DFT results

Task: estimate the DFT (r2SCAN) result for ScHf$_{3}$N in Pmn2$_{1}$, no. 31.
Answer: shear modulus G 68.5 GPa, Young's modulus E 173 GPa, Poisson ratio (ν) 0.26, mass per unit volume 10.6 g/cm^3, bulk modulus −V(∂P/∂V) 119 GPa and A$_{U}$ 0.55

Task: estimate the r2SCAN+rVV10 result for C$_{12}$H$_{8}$F$_{12}$I$_{2}$N$_{2}$ in P-1, no. 2.
Answer: shear modulus G 4.2 GPa, Young's modulus E 11.4 GPa, Poisson ratio (ν) 0.35, mass per unit volume 2.50 g/cm^3, bulk modulus −V(∂P/∂V) 10.8 GPa and A$_{U}$ 8.8

Task: estimate the DFT (r2SCAN) result for Zr$_{6}$Ni$_{16}$Ga$_{7}$ in Fm-3m, no. 225.
Answer: shear modulus G 79.0 GPa, Young's modulus E 206 GPa, Poisson ratio (ν) 0.30, mass per unit volume 8.40 g/cm^3, bulk modulus −V(∂P/∂V) 176 GPa and A$_{U}$ 0.01

Task: estimate the DFT (r2SCAN) result for CsCuO$_{2}$ in Cmcm, no. 63.
Answer: shear modulus G 13.0 GPa, Young's modulus E 34.6 GPa, Poisson ratio (ν) 0.34, mass per unit volume 4.33 g/cm^3, bulk modulus −V(∂P/∂V) 29.7 GPa and A$_{U}$ 5.1

As measured, K2NaMoF6 (Fm-3m) has a density of 3.2 g/cm³ (elpasolite, powder).
Q: What does r2SCAN+U give for K$_{2}$NaMoF$_{6}$ in Fm-3m, no. 225?
A: The shear modulus G is 25.1 GPa, the Young's modulus E is 64.0 GPa, the Poisson ratio (ν) is 0.28, the mass per unit volume is 3.37 g/cm^3, the bulk modulus −V(∂P/∂V) is 48.1 GPa and the A$_{U}$ is 1.1.

Task: estimate the DFT (r2SCAN) result for ZrZn$_{5}$ in Cmmm, no. 65.
Answer: shear modulus G 53.4 GPa, Young's modulus E 136 GPa, Poisson ratio (ν) 0.28, mass per unit volume 7.40 g/cm^3, bulk modulus −V(∂P/∂V) 101 GPa and A$_{U}$ 0.47

Q: What does DFT (r2SCAN) give for ordered Sr$_{0.75}$Ca$_{0.25}$Al$_{2}$ in R3m, no. 160?
A: The shear modulus G is 41.4 GPa, the Young's modulus E is 98.8 GPa, the Poisson ratio (ν) is 0.19, the mass per unit volume is 3.13 g/cm^3, the bulk modulus −V(∂P/∂V) is 53.6 GPa and the A$_{U}$ is 0.00.

Q: What does DFT (r2SCAN) give for V$_{6}$Cr$_{5}$Al in Immm, no. 71?
A: The shear modulus G is 59.3 GPa, the Young's modulus E is 154 GPa, the Poisson ratio (ν) is 0.30, the mass per unit volume is 6.35 g/cm^3, the bulk modulus −V(∂P/∂V) is 126 GPa and the A$_{U}$ is 0.35.

As measured, AgAlSe2 (chalcopyrite, I-42d) has a density of 5.07 g/cm³ (X-ray).
Task: estimate the DFT (r2SCAN) result for silver aluminum diselenide in R-3m, no. 166.
Answer: shear modulus G 15.5 GPa, Young's modulus E 42.8 GPa, Poisson ratio (ν) 0.39, mass per unit volume 5.24 g/cm^3, bulk modulus −V(∂P/∂V) 57.8 GPa and A$_{U}$ 80

Q: What does DFT (r2SCAN) give for Ca3In3Ga in C2/m?
A: The shear modulus G is 21.5 GPa, the Young's modulus E is 54.8 GPa, the Poisson ratio (ν) is 0.27, the mass per unit volume is 4.53 g/cm^3, the bulk modulus −V(∂P/∂V) is 40.4 GPa and the A$_{U}$ is 1.7.

Task: estimate the DFT (r2SCAN) result for YScGa$_{4}$ in Immm, no. 71.
Answer: shear modulus G 57.2 GPa, Young's modulus E 139 GPa, Poisson ratio (ν) 0.22, mass per unit volume 5.80 g/cm^3, bulk modulus −V(∂P/∂V) 77.6 GPa and A$_{U}$ 0.27

Task: estimate the DFT (r2SCAN) result for Mg$_{3}$NiRh$_{2}$In$_{3}$ in P-62m, no. 189.
Answer: shear modulus G 38.2 GPa, Young's modulus E 102 GPa, Poisson ratio (ν) 0.33, mass per unit volume 7.24 g/cm^3, bulk modulus −V(∂P/∂V) 96.3 GPa and A$_{U}$ 0.14

Q: What does DFT (r2SCAN) give for Sc$_{4}$ZrIn$_{3}$ in I4/mmm, no. 139?
A: The shear modulus G is 34.5 GPa, the Young's modulus E is 89.7 GPa, the Poisson ratio (ν) is 0.30, the mass per unit volume is 5.67 g/cm^3, the bulk modulus −V(∂P/∂V) is 74.6 GPa and the A$_{U}$ is 2.9.

Task: estimate the DFT (r2SCAN) result for MgNiIrSn in I-4m2, no. 119.
Answer: shear modulus G 63.5 GPa, Young's modulus E 168 GPa, Poisson ratio (ν) 0.32, mass per unit volume 10.8 g/cm^3, bulk modulus −V(∂P/∂V) 159 GPa and A$_{U}$ 1.4

Task: estimate the DFT (r2SCAN) result for V$_{2}$MnFeIr$_{2}$Al$_{2}$ in P-4m2, no. 115.
Answer: shear modulus G 120 GPa, Young's modulus E 306 GPa, Poisson ratio (ν) 0.28, mass per unit volume 10.5 g/cm^3, bulk modulus −V(∂P/∂V) 228 GPa and A$_{U}$ 0.15

Task: estimate the r2SCAN+rVV10 result for C$_{20}$H$_{25}$NO$_{5}$ in P1, no. 1.
Answer: shear modulus G 5.1 GPa, Young's modulus E 13.4 GPa, Poisson ratio (ν) 0.32, mass per unit volume 1.42 g/cm^3, bulk modulus −V(∂P/∂V) 12.0 GPa and A$_{U}$ 0.80